Crystal	Space group	Case	Method	Remark	E$_{vac}$ − E$_F$ [eV]
(110) WRu$_2$Al surface	#123	film thickness 8.4 Å	r2SCAN	-	4.88
CoTeS	-	substitutional selenium on the sulfur site (Se$_{S}$) in a sheet, 1/12 substitution	r2SCAN	doubtful	4.54
ZrWSi	-	(001) surface slab, around 8 Å in thickness, indices relative to the ordered structure's axes	LDA	-	4.39
IrCo	R-3m	(10-11) surface, 6.8 Å film	PBEsol	-	5.20